Ga2NP (P-3m1) by DFT (PBEsol) => D(E) averaged from about 0.2 eV below to about 0.2 eV above E_F 0.321 states/eV per atom
Zr2TaC3 (I4/mmm), cell parameters taken from TaZr2N3 by DFT (PBE) => D(E) averaged from about 0.2 eV below to about 0.2 eV above E_F 0.228 states/eV per atom
alpha-MnS (Fm-3m), P = 12 GPa by DFT (PBE) (remark: not the ground state) => D(E) averaged from about 0.2 eV below to about 0.2 eV above E_F 0.688 states/eV per atom, average v_F 5.868 10⁵ m/s, near-E_F spin polarization -26.19 %, max. atomic spin moment m_s 3.567 μB, direction-averaged Drude plasma frequency 7.083 eV, orientation-averaged ρλ product 6.558 10⁻¹⁶ Ω m² [experiment: MnS (α, Fm-3m) at ambient pressure: ordered moment = 5 μB (for Mn, 4.2 K)]
NbTiGe2Si2 (C2), ε_[100] = +1%, uniaxial by LAK => D(E) averaged from about 0.2 eV below to about 0.2 eV above E_F 0.250 states/eV per atom
RuIrSi2 (Pmn2_1), cell parameters taken from IrNiSi2 by DFT (PBE) => D(E) averaged from about 0.2 eV below to about 0.2 eV above E_F 0.711 states/eV per atom
InCu (R-3m) by DFT (LDA) => D(E) averaged from about 0.2 eV below to about 0.2 eV above E_F 0.399 states/eV per atom, average v_F 11.10 10⁵ m/s
BiPtGd (P4_2/mmc) by LDA (VWN) (remark: doubtful) => D(E) averaged from about 0.2 eV below to about 0.2 eV above E_F 0.856 states/eV per atom, near-E_F spin polarization -35.56 %
WC-type MoC, strained +1.5% in shear between [1-100] and [11-20] by DFT (PBE) => D(E) averaged from about 0.2 eV below to about 0.2 eV above E_F 0.213 states/eV per atom, average v_F 5.578 10⁵ m/s, E_strain 1.449 meV/atom, shear stress component 2.950 GPa
SnGe2 (Pnnm) by DFT (PBE) => D(E) averaged from about 0.2 eV below to about 0.2 eV above E_F 0.485 states/eV per atom
GeCSi6 (Pm), -3% biaxial strain parallel to (001) by DFT (r2SCAN) => D(E) averaged from about 0.2 eV below to about 0.2 eV above E_F 0.127 states/eV per atom
FeCo6Pt (P4/mmm), -0.75% biaxial strain in the (110) plane by DFT (PBEsol) => D(E) averaged from about 0.2 eV below to about 0.2 eV above E_F 1.166 states/eV per atom, near-E_F spin polarization -61.06 %, max. atomic spin moment m_s 2.526 μB, E_strain 2.068 meV/atom, mean in-plane stress σ_∥ (positive = tensile) -3.512 GPa
hcp Ru (P6_3/mmc), P = 6 GPa by DFT (PBE) => D(E) averaged from about 0.2 eV below to about 0.2 eV above E_F 0.779 states/eV per atom, average v_F 6.696 10⁵ m/s